[PBEsol] Pt4GeSi3 (Cm), sheared by +4.5% between the [100] and [001] axes: density of states within about 0.4 eV of the Fermi level = 0.250 states/eV per atom, energy relative to the unstrained cell = 9.406 meV/atom, shear stress = 4.351 GPa
[r2SCAN] TaAs (I4_1md): calculated band gap = 0.00 eV